Computed values

1. Ti-Mg compound Ti$_4$Mg$_3$ (space group No. 139): MACE-MPA-0 (machine-learned potential) (remark: without LO-TO splitting) top zone-centre optical mode 256 cm^-1
2. Pb$_2$GeBr$_6$ (space group No. 166): r2SCAN+rVV10 (remark: without LO-TO splitting) top zone-centre optical mode 180 cm^-1
3. Ta-W-Ti compound Ta$_2$W$_3$Ti$_2$ (space group No. 166): EAM (force field) (remark: without LO-TO splitting) top zone-centre optical mode 255 cm^-1
4. CdSc4P4Se (space group R3m): PET-MAD-S 1.6 (machine-learned potential) (remark: without LO-TO splitting) top zone-centre optical mode 367 cm^-1
5. Fe-Pt-Pd-Ni compound FePtPdNi (space group No. 10): EAM (force field) (remark: without LO-TO splitting) top zone-centre optical mode 270 cm^-1
6. Ti-Ni compound TiNi$_2$ (space group No. 227): MACE-MPA-0 (machine-learned potential) (remark: without LO-TO splitting) top zone-centre optical mode 388 cm^-1
7. MgMnAu2 (space group Fm-3m): SevenNet-l3i5 (machine-learned potential) (remark: without LO-TO splitting) top zone-centre optical mode 227 cm^-1
8. Rh-Pd-Pt compound Rh$_2$Pd$_3$Pt$_3$ (space group No. 21): PET-OMAD-S (machine-learned potential) (remark: without LO-TO splitting) top zone-centre optical mode 231 cm^-1